Task: estimate the rev-vdW-DF2//r²SCAN+rVV10 result for an inhibitor layer of (dimethylamino)trimethylsilane (bound by SiMe3(NMe2) + H* → SiC3H9* + C2H7N) on hydroxylated monoclinic ZrO2(-111) facet bearing 4.5 bridging OH groups per square nanometer (simulation cell cross-section 1.33 nm²) (remark: r2SCAN+rVV10 missed its lab check on layers' densities and losses).
Answer: reaction energy per added molecule (from 0 to 0.8 per nm²) -0.87 eV, reaction energy per added molecule (from 0.8 to 1.5 per nm²) -0.92 eV, reaction energy per added molecule (from 1.5 to 2.3 per nm²) -0.99 eV, reaction energy per added molecule (from 2.3 to 3 per nm²) -0.78 eV and reaction energy per added molecule (from 3 to 3.8 per nm²) 1.00 eV

Task: estimate the HSE06-D3(BJ)//r²SCAN+rVV10 result for an inhibitor layer of bis(dimethylamino)dimethylsilane (bound by SiMe2(NMe2)2 + H* → SiC4H12N* + C2H7N) on amorphous SiO2 with a methylated surface, used as a model of SiOCH, having 2.8 Si-CH3 and 1.4 OH per square nanometer (simulation cell cross-section 1.45 nm²) (remark: r2SCAN+rVV10 missed its lab check on layers' densities and losses; another form might fill its gaps; one patch of a glass that a learned potential made; the slab may have a lower form).
Answer: reaction energy per added molecule (from 0 to 0.7 per nm²) -1.21 eV and reaction energy per added molecule (from 0.7 to 1.4 per nm²) 0.22 eV

Task: estimate the rev-vdW-DF2 result for an ordered monolayer of the alkyne C20H38 (Si-H* + R-C≡CH → Si-CH=CHR*, R = octadecyl) on Si(111), with one H on each top Si atom (remark: not checked against measurements; a small difference, which magnifies errors).
Answer: reaction energy per added molecule (on going from 3.13 to 3.91 per nm², negative if favourable) -3.9 eV and reaction energy per added molecule (on going from 3.91 to 5.21 per nm², negative if favourable) -0.4 eV

Task: estimate the r²SCAN+rVV10 on rev-vdW-DF2 geometries result for an ordered monolayer of the thiol C2H6S (R-SH → RS* + H*, R = ethyl, H* on a surface anion) on clean monoclinic WO3(001) (remark: not checked against measurements; a small difference, which magnifies errors; at one density or more, protons moved, so the layer isn't quite the equation's product).
Answer: reaction energy per added molecule (on going from 1.84 to 3.69 per nm², negative if favourable) -1.2 eV

Q: What does HSE06-D3(BJ)//r²SCAN+rVV10 give for an inhibitor layer of 1-hexyne (bound by BuCCH + OH* → C6H9* + H2O) on amorphous HfO2 with 6.7 OH/nm² (simulation cell cross-section 1.19 nm²) (remark: r2SCAN+rVV10 missed its lab check on layers' densities and losses; one patch of a glass that a learned potential made)?
A: The reaction energy per added molecule (from 0 to 0.8 per nm²) is 0.15 eV, the reaction energy per added molecule (from 0.8 to 1.7 per nm²) is 0.46 eV, the reaction energy per added molecule (from 1.7 to 2.5 per nm²) is 0.49 eV, the reaction energy per added molecule (from 2.5 to 3.3 per nm²) is 0.60 eV and the reaction energy per added molecule (from 3.3 to 4.2 per nm²) is 0.92 eV.

Q: What does RPBE//r²SCAN+rVV10 give for an inhibitor layer of diethyl disulfide (bound by Et2S2 → 2 C2H5S*) on pristine (100) surface of TiN (simulation cell cross-section 1.78 nm²) (remark: r2SCAN+rVV10 missed its lab check on layers' densities and losses)?
A: The reaction energy per added molecule (from 0 to 0.6 per nm²) is -1.18 eV, the reaction energy per added molecule (from 0.6 to 1.1 per nm²) is -1.04 eV, the reaction energy per added molecule (from 1.1 to 1.7 per nm²) is -0.88 eV and the reaction energy per added molecule (from 1.7 to 2.2 per nm²) is -0.29 eV.

Task: estimate the r²SCAN+rVV10 result for an inhibitor layer of (diethylamino)trimethylsilane (bound by SiMe3(NEt2) → SiC7H18N* + ½ H2) on bare Cu(111) (1.48 nm² cell) (remark: this method missed its lab check on layers' densities and losses; this layer may not form).
Answer: reaction energy per added molecule (from 0 to 0.7 per nm²) -0.14 eV

Q: What does rev-vdW-DF2//r²SCAN+rVV10 give for an inhibitor layer of butanethiol (bound by BuSH → C4H9S* + ½ H2) on Mo(110) with a (2×1) array of threefold-coordinated O adatoms at a coverage of 0.5 ML (simulation cell cross-section 1.82 nm²) (remark: r2SCAN+rVV10 missed its lab check on layers' densities and losses)?
A: The reaction energy per added molecule (from 0 to 0.6 per nm²) is -2.04 eV, the reaction energy per added molecule (from 0.6 to 1.1 per nm²) is -2.00 eV, the reaction energy per added molecule (from 1.1 to 1.7 per nm²) is -1.94 eV, the reaction energy per added molecule (from 1.7 to 2.2 per nm²) is -1.92 eV, the reaction energy per added molecule (from 2.2 to 2.8 per nm²) is -2.02 eV and the reaction energy per added molecule (from 2.8 to 3.3 per nm²) is -1.72 eV.

Q: What does r²SCAN+rVV10 on rev-vdW-DF2 geometries give for an ordered monolayer of the thiol C6H6S (R-SH → RS* + ½ H2, R = phenyl) on pristine Ag(111) (remark: not checked against measurements; without the metal adatoms that real thiolates bind; a small difference, which magnifies errors)?
A: The reaction energy per added molecule (on going from 3.47 to 3.97 per nm², negative if favourable) is -1.1 eV and the reaction energy per added molecule (on going from 3.97 to 4.63 per nm², negative if favourable) is -1.2 eV.

Q: What does rev-vdW-DF2 give for an ordered monolayer of the phosphonic acid C12H27O3P (R-PO(OH)2 → RPO3* + H2, R = dodecyl) on pristine Co(0001) (remark: not checked against measurements; a small difference, which magnifies errors)?
A: The reaction energy per added molecule (on going from 3.17 to 3.81 per nm², negative if favourable) is -0.5 eV and the reaction energy per added molecule (on going from 3.81 to 4.76 per nm², negative if favourable) is -4.4 eV.

Task: estimate the r²SCAN+rVV10 result for an inhibitor layer of (dimethylamino)dimethyl(octyl)silane (bound by SiMe2(nOct)(NMe2) + H* → SiC10H23* + C2H7N) on amorphous Al2O3 with 7.2 OH/nm² (simulation cell cross-section 1.11 nm²) (remark: this method missed its lab check on layers' densities and losses; one patch of a glass that a learned potential made; the slab has a lower form).
Answer: reaction energy per added molecule (from 0 to 0.9 per nm²) -1.64 eV, reaction energy per added molecule (from 0.9 to 1.8 per nm²) -1.23 eV, reaction energy per added molecule (from 1.8 to 2.7 per nm²) -1.24 eV and reaction energy per added molecule (from 2.7 to 3.6 per nm²) -0.66 eV

Task: estimate the BEEF-vdW on rev-vdW-DF2 geometries result for an ordered monolayer of the thiol C12H26S (R-SH → RS* + ½ H2, R = dodecyl) on pristine Rh(111) (remark: not checked against measurements; a small difference, which magnifies errors).
Answer: reaction energy per added molecule (on going from 4.02 to 4.60 per nm², negative if favourable) -2.2 eV and reaction energy per added molecule (on going from 4.60 to 5.36 per nm², negative if favourable) -2.5 eV

Task: estimate the r²SCAN+rVV10 result for an inhibitor layer of aniline (bound by aniline → C6H6N* + ½ H2) on pristine (110) surface of NiAl (simulation cell cross-section 0.92 nm²) (remark: this method missed its lab check on layers' densities and losses).
Answer: reaction energy per added molecule (from 0 to 1.1 per nm²) -0.54 eV, reaction energy per added molecule (from 1.1 to 2.2 per nm²) -0.74 eV, reaction energy per added molecule (from 2.2 to 3.2 per nm²) -0.64 eV, reaction energy per added molecule (from 3.2 to 4.3 per nm²) -0.55 eV and reaction energy per added molecule (from 4.3 to 5.4 per nm²) 0.71 eV

Task: estimate the r²SCAN+rVV10 result for an inhibitor layer of ethanethiol (bound by EtSH → C2H5S* + ½ H2) on bare Ru(0001) surface (simulation cell cross-section 1.57 nm²) (remark: this method missed its lab check on layers' densities and losses).
Answer: reaction energy per added molecule (from 0 to 0.6 per nm²) -2.73 eV, reaction energy per added molecule (from 0.6 to 1.3 per nm²) -2.64 eV, reaction energy per added molecule (from 1.3 to 1.9 per nm²) -2.56 eV, reaction energy per added molecule (from 1.9 to 2.5 per nm²) -2.48 eV, reaction energy per added molecule (from 2.5 to 3.8 per nm²) -2.39 eV and reaction energy per added molecule (from 3.8 to 4.4 per nm²) -2.29 eV

Q: What does r²SCAN+rVV10 give for an inhibitor layer of ethanol (bound by EtOH → C2H5O* + H*, opening a bond of the surface) on amorphous Si3N4 with 4.3 NH2 and 4.3 NH per 100 Å² of surface (simulation cell cross-section 1.16 nm²) (remark: this method missed its lab check on layers' densities and losses; one more molecule would fit; one patch of a glass that a learned potential made; sensitive to the site; the slab has a lower form; this layer may not form)?
A: The reaction energy per added molecule (from 0.9 to 1.7 per nm²) is -1.45 eV and the reaction energy per added molecule (from 1.7 to 2.6 per nm²) is -0.95 eV.

Task: estimate the RPBE//r²SCAN+rVV10 result for an inhibitor layer of benzotriazole (bound by benzotriazole → C6H5N3*) on bare W(110) surface (simulation cell cross-section 1.48 nm²) (remark: r2SCAN+rVV10 missed its lab check on layers' densities and losses; sensitive to the site).
Answer: reaction energy per added molecule (from 0 to 0.7 per nm²) -3.11 eV, reaction energy per added molecule (from 0.7 to 1.3 per nm²) -3.16 eV, reaction energy per added molecule (from 1.3 to 2 per nm²) -2.02 eV and reaction energy per added molecule (from 2 to 2.7 per nm²) -1.05 eV

Task: estimate the optB88-vdW//r²SCAN+rVV10 result for an inhibitor layer of butylphosphonic acid (bound by BuPO3H2 + OH* → PC4H10O3* + H2O) on model native oxide of Cu: Cu2O(100), bridging OH coverage 5.6 per nm² (simulation cell cross-section 1.43 nm²) (remark: r2SCAN+rVV10 missed its lab check on layers' densities and losses).
Answer: reaction energy per added molecule (from 4.2 to 4.9 per nm²) -0.13 eV and reaction energy per added molecule (from 4.9 to 5.6 per nm²) -1.15 eV

Task: estimate the BEEF-vdW on rev-vdW-DF2 geometries result for an ordered monolayer of the thiol C8H18S (R-SH → RS* + ½ H2, R = octyl) on bare Pt(111) (remark: not checked against measurements; a small difference, which magnifies errors).
Answer: reaction energy per added molecule (on going from 3.75 to 4.28 per nm², negative if favourable) -1.0 eV and reaction energy per added molecule (on going from 4.28 to 5.00 per nm², negative if favourable) -0.4 eV

Q: What does optB88-vdW on rev-vdW-DF2 geometries give for an ordered monolayer of the thiol C6H6S (R-SH → RS* + ½ H2, R = phenyl) on pristine Ta(110) (remark: not checked against measurements; a small difference, which magnifies errors; at one density or more, a packing with broken molecules is lower, so the layer may not last)?
A: The reaction energy per added molecule (on going from 3.72 to 4.35 per nm², negative if favourable) is -3.0 eV.

Q: What does optB88-vdW//r²SCAN+rVV10 give for an inhibitor layer of (dimethylamino)trimethylsilane (bound by SiMe3(NMe2) → SiC3H9* + C2H6N*) on pristine C54-TiSi2(001) (simulation cell cross-section 1.57 nm²) (remark: r2SCAN+rVV10 missed its lab check on layers' densities and losses; the slab has a lower form)?
A: The reaction energy per added molecule (from 0 to 0.6 per nm²) is -1.39 eV.

Q: What does ωB97M-V//r²SCAN+rVV10 give for an inhibitor layer of butanethiol (bound by BuSH + OH* → C4H9S* + H2O) on amorphous TiO2 with 4.1 OH per nm² (1.46 nm² cell) (remark: r2SCAN+rVV10 missed its lab check on layers' densities and losses; one patch of a glass that a learned potential made; the full layer is unfavourable at 200 °C and 100 Pa)?
A: The reaction energy per added molecule (from 2 to 2.7 per nm²) is 0.18 eV and the reaction energy per added molecule (from 2.7 to 3.4 per nm²) is 0.57 eV.

Task: estimate the rev-vdW-DF2 result for an ordered monolayer of the phosphonic acid C12H27O3P (R-PO(OH)2 → RPO3H* + ½ H2, R = dodecyl) on pristine Au(111) (remark: not checked against measurements; without the herringbone reconstruction; a small difference, which magnifies errors).
Answer: reaction energy per added molecule (on going from 3.43 to 3.92 per nm², negative if favourable) -1.2 eV and reaction energy per added molecule (on going from 3.92 to 4.58 per nm², negative if favourable) -1.7 eV